| compound | case | theory | remark | total ionization cross section at an incident electron energy of 200 eV [Å²] | total ionization cross section at an incident electron energy of 500 eV [Å²] | total ionization cross section at an incident electron energy of 1000 eV [Å²] |
|---|---|---|---|---|---|---|
| gaseous Al(CF3)3 | name: tris(trifluoromethyl)aluminium | binary-encounter-Bethe (BEB) theory on G0W0 levels//ωB97X-D3(BJ) | not checked against measurements | 15.6 | 10.4 | 6.63 |